Simulation summary

- reaction Co(iPr-amd)2* → Co(iPr-amd)* + iPr-amd* on Si-terminated CoSi2(111) precovered with 4.0 I per nm², 1.49 nm² cell, iPr-amd: N,N'-diisopropylacetamidinate: rev-vdW-DF2 (remark: a lower path may have been missed) breaking Co-N bond distance at the TS 2.44 Å, magnitude of the TS imaginary frequency with the slab atoms held fixed 93 1/cm, transition-state net Bader charge of the adsorbate -0.47 e, zero-point energy correction to the forward activation energy -0.02 eV